amorphous SiO2 with 4.1 OH per 100 Å² of surface, reaction O-H* + Mo(PhEt)2 → O-Mo(PhEt)(PhEt·H)* (Mo(PhEt)2 = bis(ethylbenzene)molybdenum) at a full inhibitor layer of acetic acid (bound by AcOH + OH* → C2H3O2* + H2O; 3.4 per nm²), less one molecule per cell,, 1.45 nm² of surface per supercell by rev-vdW-DF2//r2SCAN+rVV10 (remark: not checked against measurements; an unconfirmed saddle; one patch of a glass that a learned potential made; the slab has a lower form) => energy of the transition state with respect to the separated reactants 1.40 eV, ΔETS = ETS(with inhibitor) − ETS(without inhibitor), best site on each surface 1.45 eV
bare Ru(0001) surface, reaction SiH2(NEt2)2 → SiH(NEt2)2* + H* (SiH2(NEt2)2 = bis(diethylamino)silane) at a full inhibitor layer of (dimethylamino)trimethylsilane (bound by SiMe3(NMe2) → SiC5H14N* + ½ H2; 1.9 per nm²), less one molecule per cell,, 1.57 nm² of surface per supercell by rev-vdW-DF2//r2SCAN+rVV10 (remark: not checked against measurements; the inhibitors move aside, over an unknown barrier) => energy of the transition state with respect to the separated reactants -3.29 eV, Ea from the adsorbed state 0.00 eV, reaction energy before product desorption, relative to the separated reactants -3.40 eV